Simulation summary

Ti2V3Mn intermetallic in R-3m was studied in MACE-MPA-0 (machine-learned potential), where its lowest ω_opt(Γ) (< 0 if imaginary) equals 122.8 cm^-1.
Within r2SCAN+D3(BJ), ordered InSe0.5S0.5 in P3m1 is found to have a lowest ω_opt(Γ) (< 0 if imaginary) of 19.39 cm^-1.
Within rev-vdW-DF2, cadmium platinum silicide (CdPt2Si2) in C2/m is found to have a lowest ω_opt(Γ) (< 0 if imaginary) of 70.33 cm^-1.
Within r2SCAN+D3(BJ), NSe2O in P-1 is found to have a lowest ω_opt(Γ) (< 0 if imaginary) of 38.75 cm^-1.
tin carbide (Sn11C) in P3m1 was studied in PBEsol, where its lowest ω_opt(Γ) (< 0 if imaginary) equals 21.73 cm^-1.
Within MACE-MPA-0 (machine-learned potential), Ga4SnO8 in C2/m is found to have a lowest ω_opt(Γ) (< 0 if imaginary) of 95.29 cm^-1.
Within r²SCAN, YRh2NiB in P4/mmm (+2% uniaxial strain along [100]) is found to have a lowest ω_opt(Γ) (< 0 if imaginary) of 64.75 cm^-1.
Si2CN4 in Aea2 (-1.2% uniaxial strain along [100]) was studied in GFN1-xTB (tight binding), where its lowest ω_opt(Γ) (< 0 if imaginary) equals 118.8 cm^-1.
niobium tungsten ruthenium silicide (NbWRu6Si4) in I4/mmm (at 4 GPa) was studied in r²SCAN, where its lowest ω_opt(Γ) (< 0 if imaginary) equals 51.57 cm^-1.
Within MACE-MPA-0 (machine-learned potential), RuCu8 in I4/mmm is found to have a lowest ω_opt(Γ) (< 0 if imaginary) of 122.5 cm^-1.
Be2Zn3CdSe2Te4 in C2 (+1% uniaxial strain along [100]) was studied in HSE06, where its lowest ω_opt(Γ) (< 0 if imaginary) equals 47.81 cm^-1.
Within SevenNet-0 (machine-learned potential), B19 NbPt (+1.6% uniaxial strain along [001], other dimensions held) is found to have a lowest ω_opt(Γ) (< 0 if imaginary) of 62.48 cm^-1.
Within PBEsol, TaWRu6 intermetallic in P4/mmm is found to have a lowest ω_opt(Γ) (< 0 if imaginary) of 109.8 cm^-1, a phonon-limited basal-plane resistivity at room temperature of 11.86 uOhm cm, a ρc (phonon-limited, 300 K) of 13.83 uOhm cm, an electron-phonon coupling parameter of 0.657 and an electron mean free path λ (300 K) of 6.179 nm.
ScAu5 in F-43m was studied in SevenNet-0 (machine-learned potential), where its lowest ω_opt(Γ) (< 0 if imaginary) equals -49.87 cm^-1.
Cr2Mn3Al intermetallic in P4/mmm (+3% biaxial strain in the (001) plane, other dimensions held) was studied in HSEsol, where its lowest ω_opt(Γ) (< 0 if imaginary) equals 99.40 cm^-1.
tantalum zirconium carbide (Ta3ZrC4) in Pmmm was studied in PBEsol, where its lowest ω_opt(Γ) (< 0 if imaginary) equals 92.53 cm^-1, its electron-phonon coupling parameter equals 0.680 and its electron mean free path λ (300 K) equals 5.109 nm.
vanadium chromium boride (VCr3B2) in Fmm2 (+0.8% uniaxial strain along [001]) was studied in PBEsol, where its lowest ω_opt(Γ) (< 0 if imaginary) equals -126.9 cm^-1.
Within r²SCAN, Nb2V3Fe intermetallic in R-3m (+3% biaxial strain in the (0001) plane, other dimensions held) is found to have a lowest ω_opt(Γ) (< 0 if imaginary) of 119.8 cm^-1.
Within LDA, half-Heusler HfPtGe in F-43m (+3.6% uniaxial strain along [001]) is found to have a lowest ω_opt(Γ) (< 0 if imaginary) of 162.1 cm^-1.
barium titanium arsenide (BaTiAs2) in P6_3/mmc (+1.2% biaxial strain in the (0001) plane) was studied in HSE06, where its lowest ω_opt(Γ) (< 0 if imaginary) equals 66.03 cm^-1.
Within PET-MAD-S 1.6 (machine-learned potential), Ta2Ir intermetallic in I4/mmm (on the lattice of Zr2Ir) is found to have a lowest ω_opt(Γ) (< 0 if imaginary) of 14.15 cm^-1.
Within r²SCAN, ScOF (scandium oxide fluoride) in F-43m is found to have a lowest ω_opt(Γ) (< 0 if imaginary) of 275.8 cm^-1, a mean κ_lat (T = 300 K) of 8.277 W/m-K and an average lattice thermal conductivity of the isotopically pure crystal at room temperature of 8.278 W/m-K.
Within HSE06, Zn2HgAsI3 in Pm (+0.8% biaxial strain in the (010) plane) is found to have a lowest ω_opt(Γ) (< 0 if imaginary) of 24.50 cm^-1.
Li2HgSiSe2Te2 in Fmm2 (+3.6% shear strain between [010] and [100]) was studied in r²SCAN, where its lowest ω_opt(Γ) (< 0 if imaginary) equals 20.82 cm^-1.
Within LDA, GeSbTe3 in R3m (-0.8% uniaxial strain along [1-100]) is found to have a lowest ω_opt(Γ) (< 0 if imaginary) of 49.02 cm^-1.
Within PBEsol, NaGeP in P3m1 (remark: doubtful: two programs disagree under PBEsol) is found to have a lowest ω_opt(Γ) (< 0 if imaginary) of 115.1 cm^-1.
Within MACE-MPA-0 (machine-learned potential), ordered In0.5Al0.5Ag3 in P-6m2 is found to have a lowest ω_opt(Γ) (< 0 if imaginary) of 39.85 cm^-1.
Ti3C2 in P-3m1 was studied in HSE06, where its lowest ω_opt(Γ) (< 0 if imaginary) equals 170.4 cm^-1.
Within vdW-DF-cx, Na4BaBi2 in R-3m is found to have a lowest ω_opt(Γ) (< 0 if imaginary) of 45.83 cm^-1.
Ti3ZnAl2 intermetallic in Cmmm was studied in HSE06, where its lowest ω_opt(Γ) (< 0 if imaginary) equals 161.1 cm^-1.
Within r²SCAN, niobium boride (Nb3B4) in Immm is found to have a lowest ω_opt(Γ) (< 0 if imaginary) of 197.3 cm^-1.
strontium lead telluride (SrPb5Te6) in C2/m (+1.5% biaxial strain in the (010) plane) was studied in PBEsol, where its lowest ω_opt(Γ) (< 0 if imaginary) equals 27.09 cm^-1.